Task: estimate the PBEsol+DMFT result for the (0 0 1) facet of HfTiGe (I4/mmm) (14.7 Å thick layer).
Answer: max. long-lived d moment (PM state) 0.287 μB, max. d-shell μ_inst 1.651 μB and effective mass enhancement 1.202